{"formula": "tetragonal VGeO₄", "sg": "I-4, tetragonal", "xc": "r2SCAN", "a [Å]": 5.124, "c-axis lattice parameter [Å]": 8.131}
{"formula": "tetragonal PdPtGe (palladium platinum germanide)", "sg": "P4/nmm, tetragonal", "case": "(100) slab, film 3.8 angstroms in thickness", "xc": "HSE06", "remark": "doubtful: it includes the strain energy of another functional's geometry", "surface energy γ [J/m^2]": 1.32}
{"formula": "AlTiSiN", "sg": "P63mc", "case": "(11-20) surface, 4.2 Å film", "xc": "r2SCAN", "remark": "doubtful: the cells may differ in a second way, such as a distortion that only some of them made, so their differences needn't come from the stated change", "density of states N(E) averaged over approximately EF ± 0.2 eV [states/eV per atom]": 0.586}
{"formula": "LaB2", "sg": "P6/mmm", "xc": "LDA (VWN)", "density of states N(E) averaged over approximately EF ± 0.4 eV [states/eV per atom]": 0.573}
{"formula": "Cu2CdSiSe3Te", "sg": "Cm", "case": "(010) surface, 8.2 Å film", "xc": "HSE06", "calculated energy band gap [eV]": 2.28}
{"formula": "orthorhombic intermetallic AuSnBi₂", "sg": "Pmmn, orthorhombic", "xc": "PBEsol", "bulk modulus [GPa]": 58}
{"formula": "tetragonal intermetallic Ru₃Ir₂NiAl₂", "sg": "P4/mmm, tetragonal", "xc": "HSE06", "remark": "doubtful: it includes the strain energy of another functional's geometry", "formation enthalpy [eV per atom]": -0.33}
{"formula": "rhombohedral intermetallic CsRb₃Au₄(10-10) slab", "sg": "R-3m, rhombohedral", "case": "film 8.3 angstroms in thickness", "xc": "AM05", "ionization potential [eV]": 3.32}